First-principles data

r2SCAN gives Be on C's site in Ti2CN (I41/amd) (an ordered alloy) a Bader charge of Be of -0.57 e, a magnetic moment of Be of 0 μB, a relaxation volume of 4.1 Å³ and a shortest Be-Ti distance of 2.22 Å.
r2SCAN gives the Be_Ti defect in TiSi₂ (titanium disilicide) (Cmcm, no. 63) a Bader charge of Be of 1.51 e, a magnetic moment of Be of 0 μB, a relaxation volume of 0.5 Å³, a shortest Be-Si distance of 2.20 Å and a shortest Be-Ti distance of 2.74 Å.
r2SCAN predicts that the Hᵢ–Be_Al center in AlAs (aluminum arsenide) (charge 0, atom: Be with 3 As at 2.23 Å, part of the defect) has a Bader charge of Be (ground state) of 1.54 e.
r2SCAN (VASP) gives Be on B's site at the coherent twin boundary on (111) in BP (boron phosphide) (F4̄3m, no. 216) (a rotation twin, charge -1) a Bader charge of Be (on the site nearest the fault plane) of 1.5 e, a shortest Be-P distance (on the site nearest the fault plane) of 2.038 Å, a displacement of Be off its site (on the site nearest the fault plane) of 0.00 Å, a Bader charge of Be (far from the fault) of 1.5 e, a shortest Be-P distance (far from the fault) of 2.037 Å and a displacement of Be off its site (far from the fault) of 0.00 Å.
r2SCAN gives cleavage through a sheet of Be on Ir sites in the (111) plane of Ir (Fm-3m) (3.91 Be per nm² or 1 per 4 primitive cells of the plane, neutral cell, cut between atomic planes 2.22 Å apart, with Be on the relaxed surface after cleaving) a Bader charge of Be of 1.54 e, a shortest Be-Ir distance of 2.493 Å and a height of Be above the outermost host atom of -0.16 Å.
r2SCAN predicts that an excess Be atom dissolved in porous OSG (SiCOH) at two methyl groups per three Si (charge 0, mean over cells' lowest sites) (remark: the glass is a bond-switching model) has a Bader charge of Be of 1.75 e and a net spin moment of 0.0 μB.
r2SCAN gives the Be_Al defect in Al₃Ni₂ (P3̄m1, no. 164) (the lowest of the inequivalent sites) a Bader charge of Be of 1.45 e, a magnetic moment of Be of 0 μB, a relaxation volume of -5.4 Å³, a shortest Be-Ni distance of 2.36 Å and a shortest Be-Al distance of 2.84 Å.